Within PBE0-D3(BJ)/SMD//B3LYP-D4, the aqueous cleavage of the Si-O bond of Si(OSiH3)(CH3)2-OSiH3 (a cluster model of a low-k organosilicate) by HF (3 further explicit waters, etchant at 1 mol/L, associative path) (remark: this method missed its lab check) is found to have an overall free-energy barrier ΔG‡ (25 °C, largest climb from the reactants or any earlier minimum) of 90.3 kJ mol⁻¹ and a lg(k/s⁻¹) per bond from Eyring theory at 25 °C and c(etchant) = 1 mol/L of -3.0.
Within transition-state theory on r2SCAN+rVV10, the reaction O-H* + HfCl4 → O-HfCl3* + HCl at a full inhibitor layer of tris(dimethylamino)(methyl)silane (bound by SiMe(NMe2)3 + H* → SiC5H15N2* + C2H7N; 1.4 per nm²) on amorphous SiO2 with 4.1 OH per nm² (1.45 nm² cell, gas at 10 Pa) (remark: not checked against measurements; one patch of a glass that a learned potential made; the slab has a lower form; with estimated vibrations) is found to have a log10 of the site-normalized net reaction rate in s⁻¹ at 150 °C, with competing channels neglected of 0.3, a log10 of the site-normalized net reaction rate in s⁻¹ at 250 °C, with competing channels neglected of 0.3 and a log10 of the site-normalized net reaction rate in s⁻¹ at 350 °C, with competing channels neglected of 0.3.
Within RPBE//rev-vdW-DF2, the dissociation of adsorbed O$_{2}$ into 2 O adatoms on Rh(111) at a Cp coverage of 1.3 nm⁻² (lateral cell area: 1.57 nm²) is found to have an activation energy from the adsorbed reactant of 0.13 eV and a reverse activation energy relative to the separately adsorbed products of 2.55 eV.
ZrPtAl in P-62m (r2SCAN structure) was studied in r2SCAN+SOC + Boltzmann transport with a constant relaxation time (remark: the same calculation in r2SCAN missed its lab check on Hall coefficients for a constant mean free path; so anisotropic that a polycrystal's value can lie far from the mean), where its ordinary low-field Hall coefficient R$_{H}$ for B ∥ a at 295 K (negative for electrons) equals 4.26 ×10⁻¹⁰ m³/C, its ordinary weak-field Hall coefficient at 295 K with the field along the c axis (negative for electron-like carriers) equals 16.8 ×10⁻¹⁰ m³/C and its direction-averaged ordinary low-field Hall coefficient R$_{H}$ at 295 K (negative for electrons) equals 8.45 ×10⁻¹⁰ m³/C.